First-principles data

r²SCAN+rVV10//rev-vdW-DF2 gives BH₃* → BH₂* + H* on Rh(111) already carrying 7.0 × 10¹⁴ Cl adatoms/cm² (1.01 nm² cell) (remark: not checked against measurements; the slab's lower magnetic state isn't used) a ΔEr (each adsorbed species calculated separately) of -0.39 eV.